Computed values

compound; symmetry; case; functional; remark; result
YLu2AlN; P4/mmm; -; r²SCAN; -; theoretical band gap 0.00 eV
IrGe4; P3121; scandium substitutional on iridium, 16.7% Sc-doped; DFT-LDA; -; density of states within about 0.4 eV of the Fermi level 0.327 states/eV per atom
KGeNO(100) surface; Pca21; slab thickness = 14.4 Å; HSE; -; surface energy 0.88 J/m2
Ir3Rh3Pt(0001) surface; R-3; slab thickness = 8.8 Å; r²SCAN; -; theoretical band gap 0.00 eV
Zr2Ta2WC5(100) surface; C2/m; slab thickness = 18.4 Å; r²SCAN; -; work function 4.24 eV
Al2O3; P21/c; phosphorus substitutional on oxygen (site 1 of 3), 8.33% P-doped; MS1; -; theoretical gap between filled and empty levels 0.000 eV
Mg7BeC16; Cm; close dopant pair; AM05; doubtful: it includes the strain energy of another functional's geometry; interaction energy of the pair (negative for attraction) -0.565 eV
MgPtPd2; P4/mmm; copper substitutional on palladium, 1 out of 16; mBEEF; -; density of states within about 0.4 eV of the Fermi level 0.765 states/eV per atom